Computed values

With HSE06 hybrid DFT, we obtain for a copper atom occupying a silver lattice site (CuAg) in Ag2Au4Pd5 (space group P-1) (1 in 6) a density of states within about 0.4 eV of the Fermi energy of 0.303 states/eV per atom.